[LDA on r²SCAN+rVV10 geometries] free-standing rutile (P42/mnm) GeO₂(101) slab with 6 cation layers, 2×1 supercell, 2 HCl adsorbed on each surface per 46 Å² cell (remark: not checked against measurements; sensitive to the arrangement of H): absolute vacuum-level difference between the two surfaces = 0.00 eV
[r²SCAN+rVV10] borophosphosilicate glass (Si₂₈B₆P₄O₇₅, B:P:Si = 3:2:14), one Ar atom, one simulation cell's bottleneck, Si7B1O8 ring, centered 1.64 Å from the closest atom of the pristine glass, closest contact Ar···B = 2.52 Å (remark: not checked against measurements; the glass is a bond-switching model): permeation energy barrier ΔE_perm (top of the easiest pathway through the glass, with the free gas as zero) = 1.60 eV, diffusion barrier (highest point on the lowest-barrier path through the glass, relative to the lowest-energy site) = 1.84 eV, ZPE correction to the activation energy of permeation = 0.02 eV